Computed values

monoclinic (P21/c) Hf0.5Zr0.5O2 with Ce on 3.12% of the cation sites, stress-free, one quasi-random Zr16Hf15CeO64 cell | r²SCAN+rVV10 | density: 7.884 g/cm³ | effective polar phonon frequency: 344 cm-1
dissociative electron attachment to gas-phase SnClI yielding Cl⁻ and SnI | CCSD(T)//ωB97X-D3(BJ) (remark: not checked against measurements) | thermochemical threshold energy at 0 K: 0.26 eV
clean W(110), reaction WF5* → WF4* + F* (further dissociation; following WF6 → WF5* + F*; the grafted W is bonded to four W of the surface), 1.13 nm² slab cell | RPBE//r²SCAN+rVV10 (remark: not checked against measurements) | activation barrier: 0.31 eV | reverse barrier: 0.90 eV
N(CH₃)₂ surface species on a NiSi₂(111) slab with silicon termination | rev-vdW-DF2 | net Bader charge on the adsorbate: -0.71 e | work function change on adsorption (one adsorbate per 1.15 nm²): -0.39 eV | highest harmonic wavenumber of the adsorbate: 2986 cm-1
AlH2(CH3CH(CH3)O) adsorbed on Al-terminated γ-TiAl(110) | rev-vdW-DF2 (remark: some starts fell apart, so it may be short-lived) | C-O bond length within the adsorbate: 1.46 Å | longest Al-H bond length within the adsorbate: 1.80 Å
gas-phase dissociative ionization e⁻ + Si(nPr)Cl2 → Si(nPr)Cl⁺ + Cl + 2 e⁻ | B2GP-PLYP-D3(BJ)//ωB97X-D3(BJ) (remark: not checked against measurements) | thermochemical threshold energy at 0 K: 11.51 eV
interstitial H near the interface of amorphous Al2O3 on β-Ga2O3(-201), depth of 1.2 Å in amorphous Al₂O₃ from interface 2, 1 O neighbor(s) in charge state +1, 1 Ga neighbor(s) in charge state -1 | HSE06 (remark: one site in one model; this method missed its lab check) | isotropic H-1 hyperfine coupling of the atom with the most spin (charge state 0): 1111.2 MHz
MoOCl⁺ + NH₂ + 2e⁻ channel in electron ionization of gas-phase MoOCl(NH₂) | r²SCAN-D4//ωB97X-D3(BJ) (remark: not checked against measurements; a ground state's spin is unsure) | thermochemical threshold energy at 0 K: 11.99 eV
clean C54-TiSi₂(001) surface, reaction Hf(NMe2)4 → C8H23HfN4* + H* (by C-H scission; Hf(NMe2)4 = tetrakis(dimethylamido)hafnium), lateral cell area: 1.57 nm² | optB88-vdW//r²SCAN+rVV10 (remark: not checked against measurements; the slab has a lower form) | reaction energy (from the separated reactants to the adsorbed products): -2.52 eV
adsorbed layer of F atoms on Si-terminated TaSi₂(101̄2), simulation cell of 1.53 nm² in the surface plane | optB88-vdW//rev-vdW-DF2 (remark: not checked against measurements) | mean formation energy per adsorbate (0.7 per nm², against F2(g)): -3.97 eV | mean formation energy per adsorbate (2.0 per nm², against F2(g)): -3.95 eV | mean formation energy per adsorbate (5.9 per nm², against F2(g)): -3.97 eV
CH₃-terminated α-cristobalite SiO₂(101) (4.9 Si-CH₃/nm²), F atom (bonded to Si of the surface) of reacted F2 (split into CH3F (with CH3 from the slab, with no bond to the surface) and F (on Si)), θ = 0.61 nm⁻² | HSE06 ΔSCF on r²SCAN+rVV10 geometries (remark: not checked against measurements; other products may be lower) | core-level F 1s binding-energy shift (relative to F bonded to F in gaseous F2): -5.13 eV
gas-phase reaction Al(CH3CH(CH2)CH3)Cl2 → AlHCl2 + CH3C(CH2)CH3 | ωB97M(2)//PBE0-D3(BJ) (remark: the same calculation in ωB97M-V missed its lab check) | reaction enthalpy at 298 K: 114.5 kJ/mol
an isolated pair of neutral Ca and Sn atoms, lowest electronic state found, relative to the separate atoms | scalar-relativistic r²SCAN (remark: not checked against measurements) | interaction energy (0.25 Å apart): 10318.4 eV | interaction energy (0.3 Å apart): 6791.7 eV | interaction energy (0.35 Å apart): 4578.9 eV | interaction energy (0.4 Å apart): 3215.0 eV | interaction energy (0.45 Å apart): 2333.3 eV | interaction energy (0.5 Å apart): 1744.0 eV
wurtzite BeO [P63mc], C on Be's site, charge -4, C relaxed off the site, like an interstitial beside a vacancy, no free-carrier scattering, 1e20 defects/cm³, averaged over directions | PBEsol (partly with r²SCAN force constants) + T-matrix and Boltzmann transport (remark: the same calculation in r2SCAN missed its lab check on dopants that give free carriers; the defect's scattering is probably a little low) | lattice thermal conductivity at 200 K: 124 W/(m K) | lattice thermal conductivity at 400 K: 83.4 W/(m K) | lattice thermal conductivity at 600 K: 66.9 W/(m K)
germanium (Ge), Hᵢ–Hᵢ center, at the measured lattice, charge 0, Cs symmetry, local vibrational mode: the 2nd highest of 4, mainly a rattling of the whole H2 molecule | r2SCAN (remark: the cell may be too small; less sure, as it changed much in a smaller cell) | harmonic wavenumber: 703 cm-1 | harmonic wavenumber (D in place of H at both of the defect's H): 500 cm-1
amorphous In-Ga-Zn oxide (In:Ga:Zn = 1:3:6), Ga atom (neighbours O at 1.86, 1.88, 1.92, 1.95 and 2.07 Å; nearest metal Zn at 2.79 Å; 4.07 Å from the defect) at an O vacancy (charge +1; the missing O was bonded to 2 Ga and 1 Zn; nearest metals Ga at 1.6 Å, Ga at 1.8 Å, Zn at 2.5 Å, Ga at 3.4 Å and Zn at 3.5 Å) | HSE06 on r²SCAN geometries (remark: a learned potential made the glass; this form is never the stable one in HSE06) | net s spin on the atom (in its PAW sphere): -0.001 electrons | net p spin on the atom (in its PAW sphere): -0.001 electrons | net d spin on the atom (in its PAW sphere): 0.000 electrons
Ti(NH3)Cl4 adsorbed on N/Ti-terminated TiN(100) | rev-vdW-DF2 (remark: this method missed its lab check) | formation energy (against Ti(s), HCl(g), NH3(g) and H2(g)): -9.63 eV
aqueous cleavage of the Si-H bond of Si(SiH3)(CH3)(OH)-H (a cluster model of silicon with carbon) by HF2⁻, associative pathway, 3 additional explicit waters, etchant concentration 1 mol/L | DLPNO-CCSD(T)/CBS//B3LYP-D4 plus ωB97M-V/SMD solvation (remark: this method missed its lab check) | Gibbs energy of the reactant complex relative to the separated reactants (25 °C): 21.9 kJ/mol | Gibbs energy of the first transition state relative to the separated reactants (Si-F forms and 2 H transfers, 25 °C): 66.1 kJ/mol | Gibbs energy of the intermediate relative to the separated reactants (adduct, 25 °C): 49.6 kJ/mol | Gibbs energy of the second transition state relative to the separated reactants (Si-H breaks and H transfer, 25 °C): 65.8 kJ/mol | Gibbs energy of the product complex relative to the separated reactants (25 °C): -74.2 kJ/mol
H-terminated Si(111) (one H per surface Si atom), etch step (*Si)GeHF2 + HF(g) → *SiH + GeHF3(g) (HF breaking the last Ge-Si back bond), periodic slab with a lateral area of 1.15 nm² | HSE06-D3(BJ)//r²SCAN+rVV10 with a CCSD(T) cluster correction (remark: r2SCAN+rVV10 missed its lab check on barriers) | activation barrier (from the adsorbed state): 2.24 eV | transition-state energy (relative to the separated reactants): 1.94 eV | reverse barrier (from the adsorbed products): 2.18 eV
reaction HF + Si(OH)₃(OSi(OSiH₃)₃) → SiF(OH)₃ + Si(OH)(OSiH₃)₃ in aqueous solution, un-ionized molecules at 1 M in pure water, without explicit solvation | LC-ωPBE-D3(BJ)/SMD//B3LYP-D4 (remark: checked against only a few measurements; the continuum hydrates HF too weakly) | Gibbs energy of reaction at 25 °C: -25.2 kJ/mol
ferroelectric orthorhombic zirconium(IV) oxide, point defect Sc_Zr, optimal growth conditions for doping, Sc at -8.01 eV and Zr at -8.99 eV on a chemical-potential scale where the pure elements are 0 | r²SCAN with HSE06 band edges (remark: not checked against measurements) | formation energy with Fermi level at valence band top (charge +1): 0.69 eV | formation energy with Fermi level at valence band top (charge -1): 2.56 eV | formation energy with Fermi level in mid gap: -0.19 eV
bare α-Al2O3(0001), surface O atom (bonded to 2 Al, and to Si of the adsorbate; 0.4 Å above the adsorbate-free surface's top heavy atom) beside reacted SiMe3(OMe) (split into C3H9OSi (on Al and O) and CH3 (on Al)), coverage 0.73 per nm² | r²SCAN ΔSCF on r²SCAN+rVV10 geometries (remark: its lab check passed, but had no case like this; other products may be lower) | core-level O 1s binding energy (from the vacuum level of the adsorbate-free surface, calibrated to one measured line): 536.69 eV | core-level O 1s binding-energy shift (relative to the substrate's own line): 1.35 eV | initial-state part of the O 1s shift (relative to the substrate's own line): 1.33 eV | final-state (screening) part of the O 1s shift (relative to the substrate's own line): 0.02 eV
platinum (111) surface with adsorbed AlCl, simulation cell of 1.29 nm² in the surface plane | rev-vdW-DF2 (remark: not checked against measurements; the surface itself rearranges; lies above a mixture of thinner and denser layers in rev-vdW-DF2) | mean adsorption energy per adsorbate (negative if bound) (11.7 per nm²): -2.97 eV
Σ41 (443)[1-10] symmetric tilt grain boundary in fcc Cu | RPBE (remark: the same calculation in r2SCAN missed its lab check; a lower structure may exist; may depend on the cell's size) | grain boundary energy: 0.510 J/m²